Within transition-state theory on rev-vdW-DF2//r2SCAN+rVV10, the reaction Mo(cht)(CO)2* + H2 → MoH(cht)(CO)2* + H* (with that H on an atom that held the fragment) on Si₃N₄ (amorphous, 4.3 NH₂/nm² and 4.3 NH/nm²) with the adsorbate from Mo(cht)(CO)₃ → Mo(cht)(CO)₂* + CO (supercell area 1.16 nm², p_gas = 10 Pa) (remark: not checked against measurements; a lower path may exist; its edge-sharing tetrahedra may be unusually reactive; one patch of a glass that a learned potential made; the adsorbed and transition states count from slightly different forms of the surface; the reference surface relaxed to a lower form; the slab has a lower form; with estimated vibrations) is found to have a log10 k_fwd (k_fwd in s⁻¹, adsorbed reactant) at 250 °C of 1.0.
Within transition-state theory on rev-vdW-DF2//r2SCAN+rVV10, the reaction O-[C4H12NSi]* + WCl5 → O-WCl4* + [C4H12NSi]Cl at a full inhibitor layer of bis(dimethylamino)dimethylsilane (bound by SiMe2(NMe2)2 + H* → SiC4H12N* + C2H7N; 2.1 per nm²), less one molecule per cell, on amorphous SiO2 with 4.1 OH per nm² (1.45 nm² cell, gas at 10 Pa) (remark: not checked against measurements; one patch of a glass that a learned potential made; the reference layer relaxed to a lower form; the slab has a lower form; with estimated vibrations) is found to have a log10 k_fwd (k_fwd in s⁻¹, adsorbed reactant) at 400 °C of -3.4.
Within transition-state theory on optB88-vdW//r2SCAN+rVV10, the reaction triazole → C2H2N3* + H* (by N-H scission; triazole = 1,2,4-triazole) on a-HfO₂ with a surface OH coverage of 6.7 per nm² (supercell area 1.19 nm², p_gas = 10 Pa) (remark: r2SCAN+rVV10 missed its lab check on sticking probabilities; one patch of a glass that a learned potential made; with estimated vibrations) is found to have a log10 k_fwd (k_fwd in s⁻¹, adsorbed reactant) at 250 °C of 9.6.
The reaction HfCl4 → HfCl3* + Cl* at a full inhibitor layer of butyl(dimethylamino)dimethylsilane (bound by SiMe2(nBu)(NMe2) → SiC8H20N* + ½ H2; 2.0 per nm²), less one molecule per cell, on pristine W(110) (supercell area 1.48 nm², p_gas = 10 Pa) was studied in transition-state theory on rev-vdW-DF2//r2SCAN+rVV10 (remark: not checked against measurements; from a constrained structure, not a true saddle; the rate leaves out the wait in a deeper state, so may be far too fast; the top may be a constrained point on the way into the layer; with estimated vibrations), where its log10 k_fwd (k_fwd in s⁻¹, adsorbed reactant) at 250 °C equals 10.4.
The reaction Si-H* + Hf(MeCp)2Me(OMe) → Si-Me* + HfH(MeCp)2(OMe) (Hf(MeCp)2Me(OMe) = methoxo(methyl)bis(methylcyclopentadienyl)hafnium) on Si(100)-2×1:H, with a single H on every dimer atom (supercell area 1.18 nm², p_gas = 10 Pa) was studied in transition-state theory on rev-vdW-DF2//r2SCAN+rVV10 (remark: this method missed its lab check on sticking probabilities; with estimated vibrations), where its log10 k_fwd (k_fwd in s⁻¹, adsorbed reactant) at 250 °C equals -1.5.
The reaction O-H* + MoCl5 → O-MoCl4* + HCl at a full inhibitor layer of pivalic acid (bound by tBuCOOH + OH* → C5H9O2* + H2O; 3.6 per nm²), less one molecule per cell, on amorphous Al2O3 with 7.2 OH per nm² (1.11 nm² cell, gas at 10 Pa) was studied in transition-state theory on rev-vdW-DF2//r2SCAN+rVV10 (remark: not checked against measurements; from a constrained structure, not a true saddle; one patch of a glass that a learned potential made; the slab has a lower form; the true top may be higher; with estimated vibrations), where its log10 k_fwd (k_fwd in s⁻¹, adsorbed reactant) at 400 °C equals 2.2.
Within transition-state theory on optB88-vdW//r2SCAN+rVV10, the reaction HfCp(NMe2)3 → Hf(C5H5)(NMe2)2* + NMe2* (HfCp(NMe2)3 = (cyclopentadienyl)tris(dimethylamido)hafnium) at a full inhibitor layer of benzaldehyde (bound by benzaldehyde → C7H5O* + ½ H2; 2.5 per nm²), less one molecule per cell, on pristine Ru(0001) (supercell area 1.57 nm², p_gas = 10 Pa) (remark: not checked against measurements; with estimated vibrations) is found to have a log10 k_fwd (k_fwd in s⁻¹, adsorbed reactant) at 250 °C of -10.1.
The reaction Mo(PhEt)2 → C16H19Mo* + H* (by C-H scission, with the H going to the surface's N; Mo(PhEt)2 = bis(ethylbenzene)molybdenum) on bare TiN(100) surface (supercell area 1.16 nm², p_gas = 10 Pa) was studied in transition-state theory on optB88-vdW//r2SCAN+rVV10 (remark: r2SCAN+rVV10 missed its lab check on sticking probabilities; crowded by its periodic images; with estimated vibrations), where its log10 k_fwd (k_fwd in s⁻¹, adsorbed reactant) at 250 °C equals 1.7.
Within transition-state theory on optB88-vdW//r2SCAN+rVV10, the reaction [C2H3O2]* + Ru(tmm)(CO)3 → [C2H3O2]Ru(tmm)(CO)2* + CO (Ru(tmm)(CO)3 = tricarbonyl(trimethylenemethane)ruthenium) at a full inhibitor layer of acetic acid (bound by AcOH + OH* → C2H3O2* + H2O; 4.5 per nm²), less one molecule per cell, on hydroxylated monoclinic ZrO2(-111), with 4.5 bridging OH per nm² (1.33 nm² cell, gas at 10 Pa) (remark: not checked against measurements; an unconfirmed saddle; with estimated vibrations) is found to have a log10 k_fwd (k_fwd in s⁻¹, adsorbed reactant) at 250 °C of -5.3.
The reaction [C2HN3]H* + RuO4 → [C2HN3]ORuO2(OH)* at a full inhibitor layer of 1,2,4-triazole (bound by triazole → C2H2N3* + ½ H2; 5.4 per nm²) on bare Cu(111) (1.48 nm² cell, gas at 10 Pa) was studied in transition-state theory on rev-vdW-DF2//r2SCAN+rVV10 (remark: not checked against measurements; from a constrained structure, not a true saddle; with estimated vibrations), where its log10 k_fwd (k_fwd in s⁻¹, adsorbed reactant) at 250 °C equals -0.3.
Within transition-state theory on rev-vdW-DF2//r2SCAN+rVV10, the reaction Mo(NtBu)2(NMe2)2 → Mo(NtBu)2(NMe2)* + NMe2* (Mo(NtBu)2(NMe2)2 = bis(tert-butylimido)bis(dimethylamido)molybdenum) at a full inhibitor layer of aniline (bound by aniline → C6H6N* + ½ H2; 2.6 per nm²), less one molecule per cell, on pristine Mo(110) (supercell area 1.54 nm², p_gas = 10 Pa) (remark: not checked against measurements; an unconfirmed saddle; with estimated vibrations) is found to have a log10 k_fwd (k_fwd in s⁻¹, adsorbed reactant) at 250 °C of 5.7.
The reaction O-[C4H12NSi]* + Hf(NMe2)4 → O-Hf(NMe2)3* + [C4H12NSi]NMe2 (Hf(NMe2)4 = tetrakis(dimethylamido)hafnium) at a full inhibitor layer of bis(dimethylamino)dimethylsilane (bound by SiMe2(NMe2)2 + H* → SiC4H12N* + C2H7N; 3.1 per nm²), less one molecule per cell, on a-Ta₂O₅ with a surface OH coverage of 4.7 per nm² (supercell area 1.27 nm², p_gas = 10 Pa) was studied in transition-state theory on HSE06-D3(BJ)//r2SCAN+rVV10 (remark: not checked against measurements; from a constrained structure, not a true saddle; one patch of a glass that a learned potential made; other bonds change too; the slab has a lower form; the true top may be higher; with estimated vibrations), where its log10 k_fwd (k_fwd in s⁻¹, adsorbed reactant) at 250 °C equals -8.6.
The reaction O-[C6H11]* + MoCl5 → O-MoCl4* + [C6H11]Cl at a full inhibitor layer of 3-hexyne (bound by hexyne + H* → C6H11*; 2.7 per nm²) on a-TiO₂ with a surface OH coverage of 4.1 per nm² (supercell area 1.46 nm², p_gas = 10 Pa) was studied in transition-state theory on optB88-vdW//r2SCAN+rVV10 (remark: not checked against measurements; an unconfirmed saddle; one patch of a glass that a learned potential made; with estimated vibrations), where its log10 k_fwd (k_fwd in s⁻¹, adsorbed reactant) at 400 °C equals 3.5.